First-principles data

1. monoclinic MgWO4 (010) covered by cubic CaO (100): r2SCAN+rVV10 work of separation 1.05 J/m², shortest distance across 2.13 Å, interface dipole -1.18 eV
2. orthorhombic FeSe2 (001) covered by hexagonal WS2 (0001): r2SCAN+rVV10 work of separation 0.327 J/m², shortest distance across 3.26 Å, interface dipole 0.0366 eV
3. hexagonal ZnO (0001)B covered by α-CaF2 (111), lattice match 2: r2SCAN+rVV10 work of separation 0.952 J/m², shortest distance across 2.20 Å
4. Ga4Ti8N (#194), (10-10) slab: r2SCAN work function 3.98 eV
5. Hf7Ti2CdSn2 (P4/mmm): r2SCAN bulk modulus 109 GPa
6. post-perovskite CaPtO3 (110) covered by α-CaF2 (110): r2SCAN+rVV10 work of separation 1.11 J/m², shortest distance across 2.35 Å, interface dipole -0.998 eV
7. rock-salt TiC, partner: Ru(0001): r2SCAN+rVV10 work of adhesion to Ru(0001) by r2SCAN+rVV10 3.67 J/m², wetting ratio with Ru(0001) by r2SCAN+rVV10 0.57, energy of the interface with Ru(0001) by r2SCAN+rVV10 1.63 J/m²
8. cubic LaMg2 (111) covered by hexagonal Sr (0001): r2SCAN+rVV10 work of separation 1.23 J/m², shortest distance across 3.34 Å, contact potential -0.905 eV
9. tetragonal Ba2SnO4 (001) covered by cubic PbS (100): r2SCAN+rVV10 work of separation 0.871 J/m², shortest distance across 2.72 Å, interface dipole 2.03 eV
10. cubic PbTiO3 (100) covered by face-centered cubic Pt (100): r2SCAN+rVV10 (remark: this method failed a lab check: work of separation) work of separation 1.95 J/m²
11. monoclinic Ta2O5 (100) covered by monoclinic Nb2O5 (100): r2SCAN+rVV10 work of separation 2.44 J/m², shortest distance across 2.11 Å, interface dipole -0.192 eV
12. trigonal MgCl2 (0001)/InSe (0001) (P63/mmc) heterostructure, lattice match 2: r2SCAN+rVV10 with HSE06 band edges valence offset (film less substrate) -3.28 eV, conduction offset (film less substrate) 2.60 eV
13. hexagonal Si3N4 (0001) covered by cubic Ar (111): r2SCAN+rVV10 work of separation 0.146 J/m², shortest distance across 3.45 Å, interface dipole -0.172 eV
14. cubic CeO2 (111) covered by hexagonal Hf (0001): r2SCAN+rVV10 (remark: this method failed a lab check: work of separation) work of separation 3.20 J/m²
15. ZrSi3 (Cmcm): r2SCAN magnetic moment 0.00 μB/atom
16. Ti2Ga2O7 (#10): r2SCAN density 4.84 g/cm³, energy above competing phases 11 meV/atom, cohesive energy 5.93 eV/atom